transition-state theory on RPBE gives a single Co adatom at a B-type step on Co(0001) (remark: the same calculation in r2SCAN+rVV10 missed its lab check on barriers; only a scale, as the barrier is under 3 kT) a k<sub>terrace</sub> per path for hopping (T = 250 °C) of 2.4e+11 s⁻¹ and a k<sub>terrace</sub> per path for hopping (T = 400 °C) of 4.1e+11 s⁻¹.
PBEsol predicts that Al_ad on fcc Al(311) (bigger slab supercell, 132 atomic sites, without reconstruction) (remark: the same calculation in r2SCAN missed its lab check; a lower path may exist; no saddle was resolved above the path's highest minimum; the saddle point is unconfirmed) has an E<sub>m</sub> (⊥ [0-11]) of 0.83 eV.
PBEsol predicts that Ru at the Σ5 (210)[001] symmetric tilt grain boundary in fcc Cu (1.17 at/nm² of solute) (remark: the same calculation in r2SCAN missed its lab check) has an E<sub>seg</sub> at the most stable site (reference: most stable site in bulk Cu, negative = bound) of -0.07 eV.
RPBE-D3//r²SCAN+rVV10 gives HCOOH on the wurtzite ZnO(10-10) facet, hydroxylated with 3.0 terminal and 3.0 bridging OH per nm² and carrying 3.0 H<sub>2</sub>O per nm² (undissociated, 0.75 molecules/nm²) (remark: not checked against measurements; at best metastable, as a reacted form is lower in r2SCAN+rVV10) an E<sub>slab</sub>+ads − E<sub>slab</sub> − E<sub>ads</sub>,free of -0.66 eV.
r²SCAN+rVV10//rev-vdW-DF2 predicts that CH<sub>2</sub>CH* → CH<sub>2</sub>C* + H* on the Si-terminated (10-11) surface of hexagonal MoSi<sub>2</sub> (remark: the same calculation in rev-vdW-DF2 missed its lab check) has a transition-state energy relative to the adsorbed reactant of 1.19 eV.
r²SCAN+rVV10//rev-vdW-DF2 predicts that the reaction Mo(CH2CHCH2)Cp(CO)2* → Mo(CH2CHCH2)(CO)2* + (Cp)* on Mo(110) precovered with 4.6 H per nm² (A = 1.75 nm²) (remark: the same calculation in rev-vdW-DF2 missed its lab check on clean surfaces' barriers; a bond is so stretched that an adsorbate may be little more than its pieces; an adsorbed state may be short-lived; DFT didn't follow the whole path) has a transition-state energy relative to the adsorbed reactant of 2.01 eV.
r2SCAN predicts that a Zn atom (bonded to 4 O; to 5 O without the defect; 2.48 Å from the defect) at interstitial H (charge -1; as H on metal; nearest metals Ga at 1.6 Å, Ga at 2.4 Å, Zn at 2.5 Å, Zn at 3.0 Å and In at 3.5 Å) in amorphous mixed oxide of indium, gallium and zinc in the atomic proportions 2:2:1 (remark: such values missed their lab check; a learned potential made the glass; usually not the lowest form at this charge; includes a lasting rearrangement of the glass) has a ⁶⁷Zn quadrupolar coupling constant C_Q of -29.9 MHz and an asymmetry η<sub>Q</sub> of the quadrupole coupling tensor of 0.88.
ωB97X-D3(BJ) predicts that gaseous CFI3⁺ (doublet, rearranged, cation of: fluorotriiodomethane) has a zero-point energy of 0.235 eV, a lowest vibrational frequency in the harmonic approximation of 95 cm⁻¹ and a highest harmonic vibrational frequency of 1168 cm⁻¹.
CCSD(T)//ωB97X-D3(BJ) predicts that gaseous GaMeEt (name: ethyl(methyl)gallium) (remark: not checked against measurements) has a vertical ionization potential of 6.88 eV, an AIE of 5.89 eV, a vertical EA of 0.71 eV, an EA_adiab of 1.08 eV and a vertical photodetachment energy of the anion of 1.35 eV.
transition-state theory on rev-vdW-DF2//r²SCAN+rVV10 predicts that the reaction Hf(OtBu)4 → Hf(OtBu)3* + OtBu* (Hf(OtBu)4 = tetrakis(tert-butoxo)hafnium) on amorphous Ta<sub>2</sub>O<sub>5</sub> film surface with an areal OH density of 4.7/nm² (1.27 nm² periodic slab, gas held at 10 Pa) (remark: this method missed its lab check on sticking probabilities; crowded by its periodic images; one patch of a glass that a learned potential made; the product can fall back, so it assumes a further step that takes 1 s; the slab has a lower form; with estimated vibrations) has a log10 of the net turnover frequency in s⁻¹ at 150 °C, neglecting competing reactions of -5.7, a log10 of the net turnover frequency in s⁻¹ at 250 °C, neglecting competing reactions of -5.2, a log10 of the net turnover frequency in s⁻¹ at 350 °C, neglecting competing reactions of -7.3 and a log10 of the net turnover frequency in s⁻¹ at 450 °C, neglecting competing reactions of -9.1.
harmonic transition-state theory on optB88-vdW//rev-vdW-DF2 predicts that the transfer of one N(CH<sub>3</sub>)<sub>2</sub> ligand from adsorbed Ti(N(CH<sub>3</sub>)<sub>2</sub>)(NH<sub>2</sub>) onto the N/Ti-terminated TiN(100) surface to leave adsorbed Ti(NH<sub>2</sub>) (remark: the same calculation in rev-vdW-DF2 missed its lab check on barriers) has a log10 of the rate constant of the forward reaction in s⁻¹ at 200 °C of -8.2, a log10 of the rate constant of the forward reaction in s⁻¹ at 300 °C of -4.6, a log10 of the rate constant of the forward reaction in s⁻¹ at 400 °C of -2.0 and a log10(k<sub>rev</sub>/s⁻¹) at 300 °C, per site at unit coverages of 9.4.
r²SCAN+rVV10 predicts that H<sub>2</sub>S adsorbed on a bare amorphous Al<sub>2</sub>O<sub>3</sub> slab (undissociated, 0.90 molecules/nm²) (remark: not checked against measurements; one small patch, and a learned potential made the glass; at best metastable, as a reacted form is lower in r2SCAN+rVV10) has an E<sub>slab</sub>+ads − E<sub>slab</sub> − E<sub>ads</sub>,free of -0.88 eV.
HSE06 gives oxygen vacancy with incorporated selenium near the interface between amorphous Al<sub>2</sub>O<sub>3</sub> and the amorphous InGaZnO<sub>4</sub> beneath it (0.6 Å into the a-Al<sub>2</sub>O<sub>3</sub> from interface 1) (remark: one site in one model) a net spin magnetic moment in charge state +3 of 1 Bohr magnetons, a minimum bond length at the Se atom (Se–O bond), charge state +3 of 1.821 angstrom, a partial charge of the selenium atom from intrinsic atomic orbitals, charge state +3 of 0.61 e and a largest Hirshfeld atomic magnetic moment, on Se, in charge state +3 of 0.59 Bohr magnetons.
r2SCAN predicts that an O vacancy (charge +1; the missing O was bonded to 3 In and 1 Zn; nearest metals Zn at 1.8 Å, In at 2.0 Å, In at 2.3 Å, In at 2.5 Å and Ga at 3.6 Å) in non-crystalline InGaZnO<sub>4</sub> (remark: not checked against measurements; a learned potential made the glass; this form is never the stable one in HSE06) has an rms width of the whole ESR spectrum from In, Ga and H hyperfine coupling of 113.5 mT, an rms width of the whole ESR spectrum from In, Ga and H hyperfine coupling with the dominant nucleus omitted of 33.0 mT and a spin participation ratio (as a fraction of a cell of about 170 atoms) of 0.071.
r2SCAN predicts that an O atom (bonded to 2 Ga and 1 Zn; 3.03 Å from the defect) at an O vacancy holding one H (charge +1; as H on metal; the missing O was bonded to 2 Ga and 2 Zn; nearest metals Ga at 1.9 Å, Zn at 2.0 Å, Zn at 2.3 Å, Ga at 2.4 Å and Ga at 3.2 Å) in amorphous gallium zinc oxide with an atomic Ga:Zn ratio of 5:1 (remark: not checked against measurements; a learned potential made the glass; without the cell's charged background, about 0.2 eV higher per unit of positive charge; with the core hole its sign may differ) has an initial-state contribution to the O 1s binding energy shift from the average over O atoms in the defect-free film of -0.57 eV and an initial-state oxygen 1s core-electron binding energy minus that of the same atom without the defect of 0.32 eV.
HSE06 gives a tungsten dopant on a hafnium site in HfZrO<sub>4</sub> (Pc, no. 7) (spin state with total moment 2 μB for defect charge 0 and 3 μB for defect charge -1) (remark: from an extrapolated curve; such barriers missed their lab check, and real ones can be far lower) a classical electron capture barrier at charge 0 from the configuration coordinate diagram of 0.04 eV and a ΔE<sub>b</sub> for e⁻ capture (Marcus), initial charge state 0 of 0.04 eV.
PBE0-D3(BJ) gives the gas-phase reaction Ga(NEt2) → Ga(NHEt) + C2H4 (remark: not checked against measurements; a lower saddle may have been missed) a one-step enthalpy of the transition state relative to the reactants at 298 K of 266.7 kJ/mol and a one-step activation entropy at 298 K and 1 bar of 7 J/(mol K).
ωB97M-V/SMD//B3LYP-D4 predicts that the aq. reaction producing H<sub>2</sub>SO<sub>4</sub> + Si(OH)(SiH<sub>3</sub>)<sub>2</sub>(OSiH<sub>3</sub>) from S(O)<sub>2</sub>(OH)(OOH) + Si(OH)(SiH<sub>3</sub>)<sub>3</sub> (undissociated solutes at 1 mol L⁻¹ in pure water, no explicit solvent molecules) (remark: checked against only a few measurements) has a Gibbs free energy of reaction at 25 °C of -539.4 kJ/mol and an electronic energy of reaction of -544.3 kJ/mol.
PBEsol predicts that randomly distributed Si_Rh substitutional defects in Rh (Fm-3m, no. 225) (concentration of 2.9 per 100 host sites) has an RMS atomic displacement from lattice sites of 0.03 angstrom and a largest principal strain against the perfect crystal at equal volume (in any cell, uncertain by up to 2 points) of 0.2 %.
RPBE on rescaled r²SCAN geometries gives a free-standing 1.08 nm thick (0001) film of Os (P63/mmc) (5 atomic layers) (remark: this method missed its lab check on elements' work functions) an electron work function of 5.10 eV.
r²SCAN-D4//ωB97X-D3(BJ) predicts that the gas-phase ion-pair formation e⁻ + Ru(allyl)Br(CO) → Ru(allyl)(CO)⁺ + Br⁻ + e⁻ (remark: not checked against measurements) has a thermochemical threshold E<sub>th</sub>(0 K) of 7.35 eV.
r2SCAN gives B solute diffusion in the bcc W lattice (remark: this method missed its lab check) a migration barrier of the interstitial B of 1.70 eV.
PBE0-D3(BJ) gives gaseous Co(iPr-fmd)3 (iPr-fmd: N,N'-diisopropylformamidinato) a μ of 0.65 D, an ε<sub>HOMO</sub> of -5.31 eV, a calculated E<sub>LUMO</sub> − E<sub>HOMO</sub> of 4.89 eV, a zero-point vibrational energy of 1714.8 kJ/mol, an absolute entropy at 298 K (standard state) of 860 J/(mol K) and a wavenumber of the strongest IR-active mode in the harmonic approximation of 1669 cm⁻¹.
PBEsol gives Ni<sub>2</sub>GeP (Pbcm, no. 57) (crystal structure from r²SCAN, lattice constants ordered c < b < a) a Sharvin conductance per unit area through the (111) plane of 0.735 ×10¹⁵ S/m².
scalar-relativistic CCSD(T) gives a single gas-phase pair of neutral Ar and Co atoms (lowest electronic state found, relative to the separated-atom limit) (remark: not checked against measurements) a two-body interaction energy at 1.2 Å separation of 28.73 eV, a two-body interaction energy at 1.3 Å separation of 18.91 eV, a two-body interaction energy at 1.8 Å separation of 2.796 eV, a two-body interaction energy at 2 Å separation of 1.686 eV, a two-body interaction energy at 2.2 Å separation of 0.950 eV and a two-body interaction energy at 2.6 Å separation of 0.500 eV.
ωB97M-V//ωB97X-D3(BJ) predicts that gaseous Mo(SiH3O)2Cl2 (remark: the singlet is spin-contaminated, so the true gap may be twice this) has an energy of the singlet state with respect to the triplet state of 34.1 kJ/mol.
ωB97X-D3(BJ) gives gaseous Zr(SH) (name: (sulfanyl)zirconium) (remark: a ground state's spin is unsure; the neutral has a lower form) a Hirshfeld atomic charge of Zr of 0.24 e, a Hirshfeld partial charge of the hydrosulfido ligand of -0.24 e, a Hirshfeld spin population on the Zr atom of 2.91 and a Hirshfeld spin population on the sulfanyl ligand of 0.09.
RPBE + transition-state theory with a kT/h prefactor predicts that V_O near the a-HfO<sub>2</sub>/a-InGa<sub>3</sub>Zn<sub>2</sub>O<sub>8</sub> interface (1.0 Å into the amorphous HfO2 from interface 1, total charge 0, reaction: the O vacancy + H2 → 2 H on its cations) (remark: one path at one site in one model; the H2 is bound to the site; not checked against measurements) has a zero-point-corrected log10 of the reverse reaction rate in s⁻¹ at 125 °C of -3.5 and a zero-point-corrected log10 of the reverse reaction rate in s⁻¹ at 400 °C of 3.4.
ωB97X-D3(BJ) gives the protolysis reaction Al(CH3)2Cl(g) + (CH3)2NNH2(g) → Al(CH3N(CH3)NH)(CH3)2(g) + HCl(g) a Δ<sub>r</sub>S(298 K, 1 bar) of -34.3 J/(mol K) and a zero-point energy correction to the reaction enthalpy of -12.9 kJ/mol.
LAK on r²SCAN geometries predicts that an O atom (of a hydroxyl; neighbours Zn at 2.00 Å (which has 3 O), Zn at 2.01 Å (4 O), Zn at 2.02 Å (4 O); H at 1.021 Å; 1.02 Å from the defect) at interstitial H (charge -1; as a hydroxyl; nearest metals Zn at 2.4 Å, Zn at 2.5 Å, Zn at 2.5 Å, Zn at 2.6 Å and Zn at 2.7 Å) in amorphous indium zinc oxide with an atomic In:Zn ratio of 1:5 (remark: such values missed their lab check; a learned potential made the glass; metals trap two of the electrons, and in HSE06 such forms are almost never as stable as charge +1; includes a lasting rearrangement of the glass; the sign means little, as η is near 1) has a NQCC C_Q for ¹⁷O of 3.31 MHz and an asymmetry η<sub>Q</sub> of the quadrupole coupling tensor of 0.91.
transition-state theory on r²SCAN+rVV10 predicts that the reaction O-H* + Hf(NMe2)4 → O-Hf(NMe2)3* + HNMe2 (Hf(NMe2)4 = tetrakis(dimethylamido)hafnium) at a full inhibitor layer of butanethiol (bound by BuSH + OH* → C4H9S* + H2O; 4.1 per nm²), less one molecule per cell, on amorphous MoO<sub>3</sub> with 4.1 × 10¹⁴ OH/cm² (model of Mo native oxide) (1.46 nm² periodic slab, gas held at 10 Pa) (remark: not checked against measurements; an upper limit; one patch of a glass that a learned potential made; with estimated vibrations) has a log10 of the net turnover frequency in s⁻¹ at 150 °C, neglecting competing reactions of 4.1, a log10 of the net turnover frequency in s⁻¹ at 250 °C, neglecting competing reactions of 4.1 and a log10 of the net turnover frequency in s⁻¹ at 350 °C, neglecting competing reactions of 4.0.
HSE06-D3(BJ)//r²SCAN+rVV10 predicts that the ligand transfer F* + AlCl(CH3)2 → Cl* + AlF(CH3)2, which hands Cl to a top In atom (originally bonded to 6 F) on InF<sub>3</sub>(01-12) (cell area 1.17 nm²) (remark: not checked against measurements; other bonds change too) has a ΔE<sub>rxn</sub> (separated reactants → separated products) of -0.27 eV, an energy of the adsorbed products relative to the separated reactants, before desorption of -2.86 eV and an energy of the desorbed gaseous product relative to its adsorbed state of 2.59 eV.